First-principles data

H/Si(100)-(2×1) at 1 ML coverage (one H on each dimerized Si), band of the antisymmetric Si-O stretch of O bonded to C and Si (mixed with the skeletal bend at Si bonded to C, two O and Si; one mode per cell) at the reacting site after the step Si-H* + Si(nPr)(OMe)3 → Si-Si(nPr)(OMe)2* + MeOH, 1.2 nm² cell
functional: DFT-PBEsol
remark: not checked against measurements; the product may have lower forms; rough, from few k-points
infrared intensity (per cell, summed over both in-plane directions): 91 km/mol

amorphous SiO2 with a surface OH density of 4.1 nm⁻², band of the bend of OH bonded to Si (the highest in wavenumber of 3 such; one mode per cell) at the reacting site after the step O-H* + SiMe3Cl → O-SiMe3* + HCl, 1.5 nm² cell
functional: DFT-PBEsol
remark: not checked against measurements; one small patch, and a learned potential made the glass; the product may have lower forms
infrared intensity (per cell, field normal to the surface): 13 km/mol